Computed values

Calculations on As1 Hg3 I1 S1 Se3 (space group P6$_{3}$mc) with PET-OMat-S+D3(BJ) (machine-learned potential) yield a formation energy from the elements of -0.23 eV atom⁻¹.
Calculations on C1 Hf4 N5 Nb2 (space group P-3m1) with PBEsol yield a formation energy from the elements of -1.56 eV atom⁻¹.